- B2 Dy3 Ni7 [P6₃/mmc, hexagonal]: r2SCAN energy of formation -0.5 eV per atom
- Li2PbHgBr6 [R3]: r2SCAN+rVV10 energy of formation -1.1 eV per atom
- MoAl [Fd-3m]: r2SCAN energy of formation -0.2 eV per atom
- Au2 Ga4 Hf3 [C2/m, monoclinic]: r2SCAN energy of formation -0.5 eV per atom
- La2Co3RuAs4 [P-4m2]: r2SCAN energy of formation -0.8 eV per atom
- Ge4 Ir1 Pd3 Sr2 [P-4m2, tetragonal]: r2SCAN energy of formation -0.7 eV per atom
- Ca2PtAu3Sn4 [P-4m2]: r2SCAN energy of formation -0.5 eV per atom
- Ca1 Ge3 Rh1 [Cmmm, orthorhombic]: r2SCAN energy of formation -0.5 eV per atom